First-principles data

Calculations on the Ca₅Mg₄Y(101) surface (space group P4/mmm) (3.8-Å-thick slab) with r2SCAN meta-GGA yield an E_vac − EF of 3.08 eV. With r2SCAN meta-GGA, we obtain for the Sc₄FeGa₃(110) surface (space group P4/mmm) (9.1-Å-thick slab) an E_vac − EF of 3.78 eV. With r2SCAN+D3(BJ)-ATM, we obtain for the Y₂SnTe₄(001) surface (space group C2/m) (6.8-Å-thick slab) an E_vac − EF of 5.52 eV. Calculations on the Co₄PdNi(11-20) surface (space group P3m1) (3.8-Å-thick slab) with HSE06 hybrid DFT (remark: doubtful: the run may have ended in a false, metastable or unconverged electronic or spin state) yield an E_vac − EF of 4.55 eV. With DFT (PBEsol), we obtain for the NpAsS(100) surface (space group P4/nmm) (7.6-Å-thick slab) an E_vac − EF of 3.78 eV. Calculations on the (010) surface of La2ZnRhO6 (space group P21/c) (11.3 Å film) with DFT (PBEsol) yield an E_vac − EF of 5.09 eV. With r2SCAN meta-GGA, we obtain for the Ta₃Mo₄(0001) surface (space group R-3m) (19.5-Å-thick slab) an E_vac − EF of 3.90 eV. With DFT (PBEsol), we obtain for a film, in (10-11) orientation, of LaZn₂As₂ (approximately 10 Å thick, indexed in the ordered unit cell, with Mg on the outermost Zn sites) an E_vac − EF of 2.88 eV.